{"compound": "tetragonal Mg3ZnO4", "space_group": "I4/mmm", "method": "DFT-r2SCAN", "me* [m0]": 0.34}